DFT results

r2SCAN+rVV10 predicts that CoTi3Se6S2 (C2/m) has a density of 5.01 g/cm³, an energy above competing phases of 78 meV/atom, a cohesive energy of 4.55 eV/atom and a states at Fermi level of 0.33 per eV per atom.